At the PET-OMat-S (machine-learned potential) level, SrNiCuAu [Pc] (2 + 2 superlattice) shows a volume per atom of 21.3 A^3/atom.
At the HSE06+D3 level, a sheet of BSe (two layers, parallel, Se over Se) shows a cell parameter a of 3.218 Å, an average nearest-neighbor distance ⟨d<sub>NN</sub>⟩ of 1.894 Å, a geometric thickness (center to center of the outermost atoms) of 11.29 Å and a vertical separation of the two layer centers of 7.721 Å.